Calculated properties

Within r2SCAN+rVV10, the reaction Hf* + 4 F* + NH3(g) → Hf vacancy + HfF3(NH2)(g) + HF(g) at a top Hf atom (originally bonded to 6 F; already out on the surface, 6.3 Å from its lattice site) on HfO$_2$($\bar{1}$11) (monoclinic, fluorinated surface, 18.3 F/nm²) (rebuilt surface geometry, in-plane cell area 1.31 nm²) (remark: this method missed its lab check on which materials etch; the surface has many rebuilt forms, and lower ones may exist; the surface is metastable, as it has a lower form) is found to have an overall reaction energy per atom removed of 3.79 eV.